Calculated properties

Pd3Pt9Al4 (space group Amm2, orthorhombic)
functional: PBEsol
volume per atom: 14.5 Å3/atom

TiPtSe4 (space group C2/m, monoclinic), sheet, 1 ML
functional: optB88-vdW
E_vac − E_CBM: 4.87 eV